Computed values

- I-42m Cu2ZnSiTe4(110) on R-3m NaScO2(10-11): r2SCAN+rVV10 with HSE06 band edges valence band offset of Cu2ZnSiTe4 with respect to NaScO2 2.30 eV, conduction band offset of Cu2ZnSiTe4 with respect to NaScO2 -2.61 eV
- Fm-3m BaSe(100) on P-3m1 Rb2PtC2(10-10): r2SCAN+rVV10 with HSE06 band edges valence band offset of BaSe with respect to Rb2PtC2 -2.14 eV, conduction band offset of BaSe with respect to Rb2PtC2 -0.960 eV
- fergusonite PrNbO4(22-1) on a cubic AlAs(111)B substrate, coincidence cell 2: r2SCAN+rVV10 with HSE06 band edges (remark: 4f levels left out) valence band offset of PrNbO4 with respect to AlAs -3.55 eV, conduction band offset of PrNbO4 with respect to AlAs -0.294 eV
- Pcca BiGaO3(001) on C2/m AlNbO4(20-1): r2SCAN+rVV10 with HSE06 band edges valence band offset of BiGaO3 with respect to AlNbO4 0.00981 eV, conduction band offset of BiGaO3 with respect to AlNbO4 -2.16 eV
- pyrite-type PtAs2(110) on a hexagonal MoTe2(0001) substrate, coincidence cell 2: r2SCAN+rVV10 with HSE06 band edges valence band offset of PtAs2 with respect to MoTe2 0.428 eV
- cubic ZnS(110) on a β-TeO3(01-12) substrate: r2SCAN+rVV10 with HSE06 band edges valence band offset of ZnS with respect to TeO3 2.10 eV, conduction band offset of ZnS with respect to TeO3 2.35 eV
- tetragonal SrCu2O2(100) on a tetragonal CdAs2(110) substrate: r2SCAN+rVV10 with HSE06 band edges valence band offset of SrCu2O2 with respect to CdAs2 -0.257 eV, conduction band offset of SrCu2O2 with respect to CdAs2 1.93 eV
- rhombohedral RbDyO2(0001) on a cubic Si(111) substrate, coincidence cell 2: r2SCAN+rVV10 with HSE06 band edges (remark: 4f levels left out) valence band offset of RbDyO2 with respect to Si -0.155 eV, conduction band offset of RbDyO2 with respect to Si 3.77 eV
- cubic CeO2(111) on a rhombohedral RbLuS2(0001) substrate: r2SCAN+rVV10 with HSE06 band edges valence band offset of CeO2 with respect to RbLuS2 -2.46 eV, conduction band offset of CeO2 with respect to RbLuS2 -2.21 eV
- R-3c AlF3(01-12) on Fm-3m BaTe(100): r2SCAN+rVV10 with HSE06 band edges valence band offset of AlF3 with respect to BaTe -7.25 eV, conduction band offset of AlF3 with respect to BaTe 1.45 eV
- cubic SnTe(100) on a rhombohedral Ga3PO7(11-20) substrate: r2SCAN+rVV10 with HSE06 band edges valence band offset of SnTe with respect to Ga3PO7 4.46 eV, conduction band offset of SnTe with respect to Ga3PO7 -0.748 eV
- cubic CsCl(110) on a X1-La2SiO5(010) substrate: r2SCAN+rVV10 with HSE06 band edges valence band offset of CsCl with respect to La2SiO5 -0.429 eV, conduction band offset of CsCl with respect to La2SiO5 -0.0828 eV
- PbFCl-type BaHCl(101) on a tetragonal BaCu2O2(112) substrate: r2SCAN+rVV10 with HSE06 band edges valence band offset of BaHCl with respect to BaCu2O2 -1.29 eV, conduction band offset of BaHCl with respect to BaCu2O2 0.558 eV
- c-BN(110) on a cubic YNiBi(110) substrate: r2SCAN+rVV10 with HSE06 band edges valence band offset of BN with respect to YNiBi -3.06 eV, conduction band offset of BN with respect to YNiBi 2.52 eV
- tetragonal BaTiO3(100) on an orthorhombic PdSe2(001) substrate: r2SCAN+rVV10 with HSE06 band edges valence band offset of BaTiO3 with respect to PdSe2 -1.90 eV
- monoclinic Y2SiO5(10-1) on a scheelite-type HfGeO4(112) substrate: r2SCAN+rVV10 with HSE06 band edges valence band offset of Y2SiO5 with respect to HfGeO4 -0.869 eV, conduction band offset of Y2SiO5 with respect to HfGeO4 -0.552 eV